alpha-quartz silica (P3_221), fluorine at an interstitial site neighboring an aluminum atom occupying a silicon lattice site, charge +1, spin 1/2, about C1 symmetry, nucleus: O with 1 Si at 1.66 Å and 1 Al at 1.74 Å, with the most spin / DD-PBE0 on HSE06 geometries (remark: a lower, rearranged state exists; HSE06, which gave the structure, may spread the hole too far; the sign means little, as η is near 1) / quadrupole coupling eQVzz/h of ¹⁷O: -12.0 MHz